Computed values

r²SCAN ΔSCF on r²SCAN+rVV10 geometries predicts that a surface Ru atom (bonded to O and 9 Ru, and to C of the adsorbate; 1.1 Å below the adsorbate-free surface's top heavy atom; one of 2 alike) beside intact adsorbed CF2 on (0001) face of ruthenium with 25% of its hcp hollows filled by oxygen in a 2×2 superstructure (at a coverage of 0.99/nm²) (remark: its lab check passed, but had no case like this; at best metastable, as a reacted form is lower) has a BE(Ru 3d5/2) relative to the Fermi edge with single-line experimental calibration of 280.08 eV, a Ru 3d5/2 core-level shift with respect to the substrate line of 0.08 eV, a Ru 3d5/2 BE shift from the substrate line (initial-state part only) of 0.05 eV and a Ru 3d5/2 XPS shift due to final-state effects, measured from the substrate's own peak of 0.03 eV.